{"compound": "GaAl7N8", "space_group": "Cm", "system": "Ta on Al's site, an ordered alloy, on the 4b site with 4 N neighbours at a mean 1.89 Å, with the pure elements as reservoirs", "method": "HSE06", "remark": "a hybrid suits this metal reservoir poorly; not checked against measurements", "formation energy (EF = Eg/2) [eV]": 2.50, "most stable charge state with the Fermi level at midgap [e]": 2, "energy of formation for net charge +2 with the electron chemical potential at the VBM [eV]": -2.73, "energy of formation for net charge +1 with the electron chemical potential at the VBM [eV]": 0.56, "energy of formation for net charge 0 with the electron chemical potential at the VBM [eV]": 4.56, "energy of formation for net charge -1 with the electron chemical potential at the VBM [eV]": 9.75}
{"compound": "boron impurity at the CSL Σ9 (114)[1-10] symmetric tilt boundary in fcc rhodium", "system": "one impurity atom per 1.23 nm²", "method": "RPBE", "remark": "the same calculation in r2SCAN missed its lab check", "lowest segregation energy, referenced to an interstitial site in bulk Rh (negative values favour segregation) [eV]": -0.53}
{"compound": "gas-phase reaction HfCp2Cl2 + cyclo[CH2SiH2CH2SiH2] → Hf(CH2SiH2CH2SiH2Cl)Cp2Cl", "system": "second reactant: a molecular model of a carbosilane ring of two Si; surface modeled: a low-k organosilicate", "method": "ωB97M-V//ωB97X-D3(BJ)", "remark": "another of the model's groups binds in the highest saddle, which may lie too low", "Eckart tunneling correction factor for the highest transition state at 100 °C": 1, "Eckart tunneling correction factor for the highest transition state at 200 °C": 1, "Eckart tunneling correction factor for the highest transition state at 300 °C": 1, "Eckart tunneling correction factor for the highest transition state at 400 °C": 1}
{"compound": "near-interfacial (V_O + N) defect in the a-Al2O3/bixbyite In2O3(001) heterostructure", "system": "4.7 Å inside the bixbyite In2O3 layer, measured from interface 1", "method": "r2SCAN", "remark": "one site in one model; not checked against measurements", "ΔE_pass (vs. molecular N2, EF at bixbyite In2O3 midgap, negative if exothermic) [eV]": 2.82, "passivation reaction energy (negative if exothermic) from NH3, releasing 3/2 H2 (Fermi level at mid-gap of bixbyite In2O3) [eV]": 3.81}
{"compound": "polar o-phase of HfO2 (Pca2₁)", "system": "(011)-oriented film under -1% epitaxial (biaxial) strain, coherent switching in which polar and spacer layers interchange", "method": "HSE06 on r2SCAN+rVV10 geometries", "calculated VBM–CBM gap (at the transition state) [eV]": 6.4}
{"compound": "methylated a-SiO2 (SiOCH model) with 2.8 Si-CH3 and 1.4 OH per nm²", "system": "reaction O-H* + Ru(tmm)(CO)3 → O-Ru(CO)3(tmm·H)* (Ru(tmm)(CO)3 = tricarbonyl(trimethylenemethane)ruthenium) at a full inhibitor layer of (dimethylamino)dimethyl(3,3,3-trifluoropropyl)silane (bound by SiMe2(C2H4CF3)(NMe2) + H* → SiC5H10F3* + C2H7N; 0.7 per nm²), supercell area of 1.45 nm²", "method": "rev-vdW-DF2//r2SCAN+rVV10", "remark": "not checked against measurements; an unconfirmed saddle; one patch of a glass that a learned potential made; the slab may have a lower form", "ΔETS (vs. separated reactants) [eV]": 1.59, "barrier height measured from the adsorbed state [eV]": 2.12, "ΔE‡ shift of the TS level by the inhibitor (inhibited − uninhibited, best site on each) [eV]": 1.12}
{"compound": "Ag", "space_group": "Fm-3m", "system": "adsorbed atomic Cl on the (111) surface, unreconstructed, with the B step (close-packed, with a triangular microfacet), on the vicinal (332) surface with terraces 13.2 Å wide, one Cl per 8.6 Å of step, with Cl at the step, bonded to 1 Ag of the step's edge and 1 Ag of the terrace", "method": "PBEsol", "remark": "not checked against measurements; on a coarse k-mesh; may be a saddle", "energy relative to the most stable step site [eV]": 0.23}
{"compound": "Pca2_1 Hf0.5Zr0.5O2 (001) slab in vacuum (6 cation layers)", "system": "each surface loses 2 O per 26 Å² cell and gains 2 F per atom lost, polar direction c, Hf and Zr ordered in alternate layers, face polarities refer to the film as cut", "method": "r2SCAN+rVV10", "remark": "not checked against measurements; the film left that phase as it relaxed, and what it became depends on the search", "surface excess stress per side of the slab, parallel to the 5.04 Å cell axis (negative if compressive) [N/m]": -5.81, "surface excess stress per side of the slab, at right angles to the 5.04 Å cell axis (negative if compressive) [N/m]": -6.01, "absolute excess shear stress per surface along the 5.04 Å lattice vector [N/m]": 0.01}
{"compound": "gallium phosphide (GaP)", "system": "B_P defect", "method": "r2SCAN", "remark": "this charge state isn't settled", "boron Bader net charge at a total defect charge of 0 [e]": -0.69}
{"compound": "pristine Cu(111)", "system": "reaction HfCp(NMe2)3 → C11H22HfN3* + H* (by C-H scission; HfCp(NMe2)3 = (cyclopentadienyl)tris(dimethylamido)hafnium) at a full inhibitor layer of CF3COOH (bound by CF3COOH → C2O2F3* + ½ H2; 6.1 per nm²), less one molecule per cell,, supercell area 1.48 nm², p_gas = 10 Pa", "method": "transition-state theory on optB88-vdW//r2SCAN+rVV10", "remark": "not checked against measurements; a product has no bond to the surface, and might desorb; an unconfirmed saddle; the inhibitors move aside, over an unknown barrier; with estimated vibrations", "base-10 logarithm of the reverse rate coefficient in s⁻¹ at 250 °C": -1.5}
{"compound": "beta-Si3N4", "space_group": "P63/m", "system": "Ti on Si's site next to interstitial H, charge 0, Cs symmetry, local vibrational mode: the 3rd highest of 3, mostly of atoms other than the defect's H, in a phonon gap", "method": "r2SCAN", "squared amplitude of the normalised mass-weighted eigenvector on one N atom at a distance of 1.03 Å from the defect H": 0.51, "fractional contribution of a nearby silicon atom to the kinetic energy of the mode (greater of 2 such contributions)": 0.13, "normalised kinetic energy distribution (KED) weight of the Si atom contributing less to the mode out of 2 nearby": 0.12, "fraction of the mode's kinetic energy localized on the defect's H atom": 0.10}
{"compound": "surface reaction AlH(CH3)2I* + ScI2* ⟶ Al(CH3)2I* + ScHI2* on the Al/Sc-terminated Al3Sc(111) slab", "method": "harmonic transition-state theory on optB88-vdW//rev-vdW-DF2", "remark": "the same calculation in rev-vdW-DF2 missed its lab check on barriers; the barrier may be too low, as DFT didn't follow the whole path; a lower minimum lies just before the saddle", "log10 of the forward rate constant in s⁻¹ at 200 °C, per site at unit coverages": 13.0, "log10 of the forward rate constant in s⁻¹ at 300 °C, per site at unit coverages": 13.1, "log10 of the forward rate constant in s⁻¹ at 400 °C, per site at unit coverages": 13.1}
{"compound": "substitutional N at the O site in a-InGaZnO with In:Ga:Zn = 10:1:1", "system": "at an O site with original In–O bond lengths of 2.07, 2.10 and 2.16 Å, EF at the CBM, referenced to ½N2 and ½O2", "method": "HISS", "remark": "a learned potential made the glass; not checked against measurements, and a related check on crystals missed; one site in one model", "E_f (q = +1) [eV]": 5.83, "E_f (q = -1) [eV]": 4.75}
{"compound": "amorphous MgSiO3 network", "system": "reaction Mg-O + H2O → Mg-OH + H-O of one molecule with one Mg-O bond, at one 1.91 Å bond chosen for a low-lying TS, where the attacked Mg has 5 O neighbors and the leaving O has 1 Si and 2 Mg, at 88° and 170° to the bond", "method": "PBE0-D3(BJ) on r2SCAN+rVV10 geometries", "remark": "a learned potential made the glass; the attacked bond doesn't fully break", "calculated zone-centre energy gap of the cell at the reaction's saddle point [eV]": 6.38, "calculated Γ-point band gap of the product supercell [eV]": 6.42}
{"compound": "gas-phase dissociation AlMeBr2 → AlMeBr + Br", "method": "r2SCAN-D4//ωB97X-D3(BJ)", "remark": "not checked against measurements", "bond dissociation energy (BDE) at 0 K [eV]": 4.32}
{"compound": "antipolar orthorhombic (Pbca) Hf0.5Zr0.5O2 with La on 6.25% of the cation sites and compensating vacancies on 1.56% of the O sites", "system": "clamped to the polar phase's (001) plane at 0% biaxial strain, in its own lowest orientation, one quasi-random Hf15Zr15La2O63 cell", "method": "r2SCAN+rVV10", "mean atomic charge of La from Bader analysis [e]": 2.14, "mean atomic charge of Hf from Bader analysis [e]": 2.73, "mean atomic charge of Zr from Bader analysis [e]": 2.68, "mean atomic charge of O from Bader analysis [e]": -1.36}
{"compound": "free pair of neutral lutetium and platinum atoms", "system": "unrestricted formalism, lowest electronic state obtained", "method": "scalar-relativistic ωB97M-V", "remark": "unlike r2SCAN's", "number of unpaired electrons (nα − nβ) at r = 0.6 Å": 3, "number of unpaired electrons (nα − nβ) at r = 0.9 Å": 1}
{"compound": "amorphous indium gallium zinc oxide with an atomic ratio of In:Ga:Zn = 5:1:3", "system": "O atom (neighbours Zn at 1.91 Å (which has 4 O), In at 2.06 Å (3 O), In at 2.16 Å (6 O), Zn at 2.21 Å (5 O); 3.43 Å from the defect) at an O vacancy holding one H (charge 0; as H on metal; the missing O was bonded to 2 In, 1 Ga and 1 Zn; nearest metals Ga at 2.0 Å, In at 2.1 Å, In at 2.2 Å, Zn at 2.4 Å and In at 3.4 Å)", "method": "LAK on r2SCAN geometries", "remark": "a learned potential made the glass; this form is never the stable one in HSE06", "s-projected atomic spin population (PAW sphere) [electrons]": 0.003, "p component of the local spin magnetization in the PAW sphere [electrons]": 0.051}
{"compound": "the gas-phase dissociative ionization e⁻ + Se(SiMe3)Cl → Se(SiMe3) + Cl⁺ + 2 e⁻", "method": "B2GP-PLYP-D3(BJ)//ωB97X-D3(BJ)", "remark": "not checked against measurements", "thermochemical reaction threshold ΔE(0 K) [eV]": 15.45}
{"compound": "amorphous indium gallium zinc oxide with an atomic ratio of In:Ga:Zn = 1:2:1", "system": "Ga atom (neighbours O at 1.82, 1.82, 1.87 and 1.88 Å; nearest metal Ga at 3.08 Å; 4.44 Å from the defect) at interstitial H (charge 0; as H on metal; nearest metals Zn at 1.9 Å, Ga at 2.7 Å, Ga at 3.0 Å, Ga at 3.2 Å and Zn at 3.4 Å)", "method": "HSE06 on r2SCAN geometries", "remark": "a learned potential made the glass; the structure isn't a minimum in HSE06; this form is never the stable one in HSE06", "s-projected atomic spin population (PAW sphere) [electrons]": 0.001, "p component of the local spin magnetization in the PAW sphere [electrons]": 0.003, "d-orbital spin population in the atom's PAW sphere [electrons]": 0.001}
{"compound": "transfer of one hydrogen atom from CH3C(CH3)NC* to the surface, leaving CH3C(CH2)NC*, on Ni/Si-terminated NiSi(111) with Si preadsorbed at an areal density of 13.0 nm⁻²", "system": "A = 1.16 nm²", "method": "rev-vdW-DF2", "remark": "this method missed its lab check on clean surfaces' barriers", "activation energy from the adsorbed reactant [eV]": 0.84, "difference in gas-referenced transition-state energy between the covered and clean surfaces (covered − clean) [eV]": 0.06}
{"compound": "gaseous ethoxytrimethylsilane (SiMe3(OEt))", "system": "C atom (bonded to 3 H and C), isolated, in vacuum", "method": "r2SCAN ΔSCF on r2SCAN+rVV10 geometries", "vacuum-referenced C 1s core-level binding energy calibrated against one experimental peak [eV]": 290.51, "C 1s chemical shift referenced to the carbon atom bonded to 4 H in the free CH4 molecule [eV]": -0.33, "initial-state contribution to the C 1s core-level shift relative to C bonded to 4 H in gas-phase CH4 [eV]": 0.20, "final-state contribution to the C 1s core-level shift relative to C bonded to 4 H in gas-phase CH4 [eV]": -0.53}
{"compound": "the gas-phase dissociative ionization e⁻ + InH(NMe2)2 → In(NMe2)2 + H⁺ + 2 e⁻", "method": "B2GP-PLYP-D3(BJ)//ωB97X-D3(BJ)", "remark": "not checked against measurements", "thermochemical reaction threshold ΔE(0 K) [eV]": 16.43}
{"compound": "oxygen vacancy (V_O) in amorphous indium gallium zinc oxide with In:Ga:Zn = 1:1:2", "system": "Δμ = 0 relative to ½O2, EF = CBM, sample 5 with 162 atoms", "method": "HSE06 (relaxed in HSE06)", "remark": "a learned potential made the glass; not checked against measurements", "minimum formation energy among the sites for charge +2 [eV]": 2.88, "minimum formation energy among the sites for charge 0 [eV]": 2.48}